Computed values

compound, symmetry, system, method, remark, result
monoclinic HfO2, P21/c, "N on O's site next to Sr on Hf's site, charge +3, on the O site with 3 Hf at 2.04 to 2.14 Å, atom: Sr with 8 O at 2.18 to 3.05 Å and 1 N at 2.71 Å, part of the defect", PBEsol ΔSCF on r²SCAN geometries, "such values missed their lab check, which had only other elements", Sr 3d BE shift referenced to the strontium-on-hafnium defect with charge -2 2.98 eV
rhodium silicide, "Pnma, no. 62", "vacancy-mediated Pt diffusion, at a Si lattice site with a paired Si vacancy, cell axes ordered b < a < c", optB86b-vdW on r²SCAN geometries, not checked against measurements; an upper bound; activation energies built on it missed their lab check, "activation energy for migration in the [010] direction 0.62 eV; Em (3D), upper bound 1.85 eV; maximum saddle-point energy of the dopant-moving jumps, with the lowest dopant–vacancy pair as zero 0.02 eV"